Calculated properties

RuNiGe2 (P21), (001) surface, 9.5 Å film by GGA-PBE => electronic DOS in a window of about ±0.2 eV centered on the Fermi energy 0.597 states/eV per atom
TiSn2Se6 (#12) by LDA => electronic DOS in a window of about ±0.2 eV centered on the Fermi energy 0.292 states/eV per atom
CuSnS2 (P4mm), sheet, 5 layers by rev-vdW-DF2 => electronic DOS in a window of about ±0.2 eV centered on the Fermi energy 0.325 states/eV per atom
ScAgGe(10-10) slab (#189), film thickness 3.9 Å by r²SCAN => electronic DOS in a window of about ±0.2 eV centered on the Fermi energy 0.819 states/eV per atom
MoPt, film with its surfaces parallel to the (100) planes, ~9 Å thick ({0001} of the parent hexagonal lattice) by GGA-PBEsol => electronic DOS in a window of about ±0.2 eV centered on the Fermi energy 0.951 states/eV per atom
RuIr (P-6m2), (11-20) surface, 4.1 Å film by GGA-PBE => electronic DOS in a window of about ±0.2 eV centered on the Fermi energy 1.791 states/eV per atom
SrNi2Ge2 (I4/mmm), (100) surface, 8.4 Å film by GGA-PBEsol => electronic DOS in a window of about ±0.2 eV centered on the Fermi energy 0.590 states/eV per atom
Ti2SiTe6 (#12) by GGA-PBE => electronic DOS in a window of about ±0.2 eV centered on the Fermi energy 0.478 states/eV per atom
Ni3Sn(0001) slab (#194), film thickness 10.6 Å by GGA-PBEsol (remark: doubtful) => electronic DOS in a window of about ±0.2 eV centered on the Fermi energy 0.890 states/eV per atom
PtNi2 (#10) by vdW-DF-cx => electronic DOS in a window of about ±0.2 eV centered on the Fermi energy 1.620 states/eV per atom, spin polarization near E_F -60.91 %, maximum local spin moment 0.747 Bohr magnetons
Mo2Fe (Fmmm), (001) surface, 6.4 Å film by GGA-PBE (remark: doubtful) => electronic DOS in a window of about ±0.2 eV centered on the Fermi energy 1.050 states/eV per atom, maximum local spin moment 2.286 Bohr magnetons
MoTe2(001) slab (#205), film thickness 13.5 Å by GGA-PBE (remark: doubtful: the cells may differ in a second way, such as a distortion that only some of them made, so their differences needn't come from the stated change) => electronic DOS in a window of about ±0.2 eV centered on the Fermi energy 0.658 states/eV per atom
face-centered cubic Pd(001) slab, film thickness 9.8 Å by GGA-PBE => electronic DOS in a window of about ±0.2 eV centered on the Fermi energy 2.077 states/eV per atom
Ru3Ni(110) slab (#36), film thickness 9.0 Å by LDA => electronic DOS in a window of about ±0.2 eV centered on the Fermi energy 1.477 states/eV per atom
TiTa (#65) by optB86b-vdW => electronic DOS in a window of about ±0.2 eV centered on the Fermi energy 1.732 states/eV per atom, average v_F 3.665 10⁵ m/s
HfSn(001) slab (#198), film thickness 5.6 Å by GGA-PBE => electronic DOS in a window of about ±0.2 eV centered on the Fermi energy 0.483 states/eV per atom
Fe3Co2Ni(010) slab (#65), film thickness 11.7 Å by RPBE => electronic DOS in a window of about ±0.2 eV centered on the Fermi energy 0.940 states/eV per atom, spin polarization near E_F -64.24 %, maximum local spin moment 3.001 Bohr magnetons
In(001) slab (#139), film thickness 13.6 Å by r²SCAN => electronic DOS in a window of about ±0.2 eV centered on the Fermi energy 0.407 states/eV per atom
La3Sc (#44) by optB88-vdW => electronic DOS in a window of about ±0.2 eV centered on the Fermi energy 1.569 states/eV per atom, average v_F 2.343 10⁵ m/s
TiMoSi2 (#31) by GGA-PBE => electronic DOS in a window of about ±0.2 eV centered on the Fermi energy 0.482 states/eV per atom
InCu2Sb (P-6m2), (11-20) surface, 8.4 Å film by r²SCAN+rVV10 => electronic DOS in a window of about ±0.2 eV centered on the Fermi energy 0.479 states/eV per atom
TiSTe (P3m1), sheet, 3 layers by PBE+D3(BJ) => electronic DOS in a window of about ±0.2 eV centered on the Fermi energy 0.442 states/eV per atom
PtTe2, (10-10) film, about 10 Å thick by GGA-PBEsol => electronic DOS in a window of about ±0.2 eV centered on the Fermi energy 0.483 states/eV per atom
anti-rutile Ti2N(001) slab, film thickness 9.1 Å by r²SCAN => electronic DOS in a window of about ±0.2 eV centered on the Fermi energy 0.826 states/eV per atom
Mo3B2 (P4/mbm) by r²SCAN => electronic DOS in a window of about ±0.2 eV centered on the Fermi energy 0.507 states/eV per atom
Mn2Fe3 (Fmmm) by RPBE => electronic DOS in a window of about ±0.2 eV centered on the Fermi energy 1.189 states/eV per atom, spin polarization near E_F 54.57 %, maximum local spin moment 2.149 Bohr magnetons
TaTe2 (P63mc), sheet, 2 layers by PBE+D3(BJ) => electronic DOS in a window of about ±0.2 eV centered on the Fermi energy 0.893 states/eV per atom
NbSe2 (#194), 2D slab, thickness 1 layer by SCAN => electronic DOS in a window of about ±0.2 eV centered on the Fermi energy 0.857 states/eV per atom
Rb2PdAgF6 (#139) by GGA-PBEsol => electronic DOS in a window of about ±0.2 eV centered on the Fermi energy 0.347 states/eV per atom, Voigt–Reuss–Hill shear modulus 17.93 GPa, E_VRH 48.33 GPa, second-order elastic constant C11 76.02 GPa, second-order elastic constant C12 49.75 GPa, second-order elastic constant C13 31.72 GPa
NaTl (Pm-3m), (110) surface, 13.6 Å film by vdW-DF2 => electronic DOS in a window of about ±0.2 eV centered on the Fermi energy 0.610 states/eV per atom
MoGeSi(110) slab (#107), film thickness 11.5 Å by LDA => electronic DOS in a window of about ±0.2 eV centered on the Fermi energy 0.524 states/eV per atom
B2 CoFe(110) slab (#221), film thickness 11.9 Å by LDA => electronic DOS in a window of about ±0.2 eV centered on the Fermi energy 0.736 states/eV per atom, spin polarization near E_F -51.46 %, maximum local spin moment 2.813 Bohr magnetons